Calculated properties

Q: What does r2SCAN give for a substitutional carbon impurity at the silicon site adjacent to a substitutional carbon impurity at the silicon site in beta-trisilicon tetranitride (charge -4, C1 but nearly Cs symmetry, local vibrational mode: the 5th highest of 5 found about its light atoms, in a phonon gap) (remark: its lab check passed, but had no case like this; the structure may be metastable in r2SCAN; further local modes may be missing; may lie within the host's longitudinal optical band)?
A: The ω_harm is 754 1/cm.

Task: estimate the r²SCAN+rVV10 result for the band of the bend of OH bonded to two Hf (the higher in wavenumber of 2 such; 2 modes per cell) at the reacting site before the step O-H* + HfCl4 → O-HfCl3* + HCl on hydroxylated monoclinic HfO2(-111) with terminal and bridging OH densities of 2.3 and 2.3 nm⁻² respectively (computational cell 1.3 nm² in area) (remark: such values missed their lab check in r2SCAN+rVV10).
Answer: intensity-weighted band center in the harmonic approximation 1083 1/cm and harmonic frequency with H replaced by D 786 1/cm

Task: estimate the r²SCAN+rVV10 result for the band of the O-H stretch of hydrogen-bonded OH bonded to two Al (the lower in wavenumber of 2 such; one mode per cell) at the reacting site after the step O-H* + MoCl5 → O-MoCl4* + HCl on hydroxylated α-Al2O3(0001), with 15.3 bridging OH per nm² (1.4 nm² cell) (remark: such values missed their lab check in r2SCAN+rVV10; the product may have lower forms).
Answer: harmonic vibrational wavenumber ν̃ 3576 1/cm and harmonic frequency with H replaced by D 2603 1/cm

Task: estimate the r²SCAN+rVV10 result for a gain peak (mostly the antisymmetric Ge-H stretch of GeH3 bonded to Si) in the infrared difference spectrum (after less before, reacting groups only, field normal to the surface, 20 cm-1 line width) of the step GeH4(g) → GeH3* + H* (at the two atoms of one dimer (bare Si and bare Si)) on clean Si(001)-2×1 (2.4 nm² cell) (remark: the product may have lower forms).
Answer: harmonic vibrational wavenumber ν̃ 2153 1/cm

Q: What does r²SCAN+rVV10 give for a gain peak (mostly the symmetric C-H stretch of CH3 bonded to O) in the infrared difference spectrum (after less before, reacting groups only, field normal to the surface, 20 cm-1 line width) of the step O-H* + SiPh(OMe)3 → O-SiPh(OMe)2* + MeOH on SiO2 (amorphous, surface OH: 4.1 nm⁻²) (computational cell 1.5 nm² in area) (remark: such values missed their lab check in r2SCAN+rVV10; one small patch, and a learned potential made the glass; the product may have lower forms)?
A: The harmonic vibrational wavenumber ν̃ is 3013 1/cm.

Q: What does ωB97X-D3(BJ) give for gaseous PtBr3 (name: platinum tribromide)?
A: The harmonic frequency 1 of 6 (lowest to highest) is 17 1/cm, the harmonic frequency 2 of 6 (lowest to highest) is 75 1/cm, the harmonic frequency 3 of 6 (lowest to highest) is 97 1/cm, the harmonic frequency 4 of 6 (lowest to highest) is 260 1/cm, the harmonic frequency 5 of 6 (lowest to highest) is 293 1/cm and the harmonic frequency 6 of 6 (lowest to highest) is 309 1/cm.

Q: What does RPBE give for a silicon substitutional adjacent to hydrogen in an interstitial position in diamond-cubic germanium [Fd-3m] (at the measured lattice, charge +1, C3v symmetry, local vibrational mode: the 2nd highest of 4, 2-fold degenerate)?
A: The harmonic mode frequency ω (64-site supercell, Brillouin zone sampled at one point) is 410 1/cm.

Task: estimate the HSE06 result for a substitutional nitrogen impurity at the selenium site adjacent to hydrogen in an interstitial position in 2H-tungsten(IV) selenide (2H polytype, at the measured lattice, charge 0, C3v symmetry, local vibrational mode: the highest of 5, mainly a stretch of N-H).
Answer: ω_harm 3522 1/cm